Simulation summary

wurtzite-phase Al0.67Sc0.33N(0001) layer between two gold (111) contacts held at the same potential, tFE = 8 cation layers, ordered alloy (minority-cation zigzag chains), Au (fcc) strained to the FE, abrupt interfaces, single domain by r²SCAN+rVV10 (remark: not checked against measurements; an electrode reconstructed) => out-of-plane polarization at the film center normalized to the bulk value 95 %
a shorted capacitor of tetragonal (P4mm) PbTiO3 (001) between Pt(001) electrodes, 17 cation planes thick, ending in PbO, fcc Pt strained to fit the film, abrupt single-domain model, with Ca in place of all the outermost cations at its top interface, polarized away from the top interface by r²SCAN+rVV10 (remark: not checked against measurements) => out-of-plane polarization at the film center normalized to the bulk value 91 %
metal–ferroelectric–metal stack (P4mm KNbO3 (001) film, TiC (001) electrodes, short-circuited), 16 cation planes thick, ending in NbO2 below and KO above, rock-salt TiC strained to fit the film, abrupt single-domain model, polarized toward the top interface by r²SCAN+rVV10 (remark: not checked against measurements; the electrode is strained by up to 8.1%; carriers spilled into the film in r2SCAN+rVV10, so barriers and fields reflect a pinned band edge, not the interface) => out-of-plane polarization at the film center normalized to the bulk value 71 %
VN(111)/Pca2_1-ZrO2(111)/VN(111) junction in short circuit with V termination of both electrodes, single-domain slab with 6 cation planes, rock-salt-structured VN strained to match it, abrupt contacts, P = 0 for cubic fluorite by r²SCAN+rVV10 (remark: not checked against measurements; the electrode is strained by up to 6.5%; an electrode reconstructed; the film became distorted at an interface) => out-of-plane polarization at the film center normalized to the bulk value 112 %
shorted FeCAP made of (001)-oriented Pca21 ZrO2 and Cu(111) electrodes, single-domain slab with 8 cation planes, fcc copper strained to fit it, atomically abrupt interfaces, polarization measured from the cubic fluorite structure by r²SCAN+rVV10 (remark: not checked against measurements) => out-of-plane polarization at the film center normalized to the bulk value 114 %
FE Hf0.5Zr0.5O2(001) (Pca2_1) between (001)-oriented copper plates with no voltage across them, 8 cation layers, ordered cation arrangement, fcc copper pseudomorphic to the film, single ferroelectric domain, abrupt junctions, P relative to centrosymmetric cubic fluorite by r²SCAN+rVV10 (remark: not checked against measurements) => out-of-plane polarization at the film center normalized to the bulk value 106 %
short-circuited Pd(001)/KNbO3(001)/Pd(001) capacitor with a tetragonal P4mm film, 17 cation planes thick, ending in KO, fcc Pd strained to fit the film, abrupt single-domain model by r²SCAN+rVV10 (remark: not checked against measurements) => out-of-plane polarization at the film center normalized to the bulk value 76 %
FE Hf0.5Zr0.5O2(111) (Pca2_1) between (111)-oriented vanadium plates with no voltage across them, thickness 6 cation planes, chemically ordered alloy, bcc-V strained in plane to the ferroelectric, atomically sharp interfaces, monodomain, polarization with respect to the cubic fluorite phase by r²SCAN+rVV10 (remark: not checked against measurements; an electrode reconstructed) => out-of-plane polarization at the film center normalized to the bulk value 105 %
short-circuited Fe(001)/BaTiO3(001)/Fe(001) capacitor with a tetragonal P4mm film, thickness 17 cation planes, terminated by TiO2, body-centered cubic iron strained to match the ferroelectric, abrupt junctions, single-domain state by r²SCAN+rVV10 (remark: not checked against measurements; carriers spilled into the film in r2SCAN+rVV10, so barriers and fields reflect a pinned band edge, not the interface) => out-of-plane polarization at the film center normalized to the bulk value 90 %
shorted FeCAP made of (111)-oriented Pca21 Hf0.5Zr0.5O2 and Ru(0001) electrodes, 6-cation-layer ordered-alloy film, hcp Ru coherently strained to it, single domain, atomically abrupt interfaces, cubic fluorite as the polarization reference by r²SCAN+rVV10 (remark: not checked against measurements) => out-of-plane polarization at the film center normalized to the bulk value 109 %
a shorted capacitor of wurtzite Al0.67Sc0.33N (0001) between Al(111) electrodes, 8 cation planes thick, ordered alloy with zigzag chains of the rarer cation, fcc Al strained to fit the film, abrupt single-domain model, with 1/3 N removed and 1/3 O added for each outermost cation at its top interface, polarized away from the top interface by r²SCAN+rVV10 (remark: not checked against measurements) => out-of-plane polarization at the film center normalized to the bulk value 101 %
a shorted capacitor of wurtzite Al0.67Sc0.33N (0001) between Ti-ended TiN(111) electrodes, 8 cation planes thick, ordered alloy with zigzag chains of the rarer cation, rock-salt TiN strained to fit the film, abrupt single-domain model, with 1/3 N removed for each outermost cation at its top interface, polarized away from the top interface by r²SCAN+rVV10 (remark: not checked against measurements; the electrode is strained by up to 5.6%) => out-of-plane polarization at the film center normalized to the bulk value 107 %